r2SCAN+rVV10, harmonic predicts that Sb2TeI2O15 (R3c, rhombohedral) (element: Sb) has a 1D u_rms(Sb) at 298 K (r2SCAN+rVV10) of 0.052 angstrom.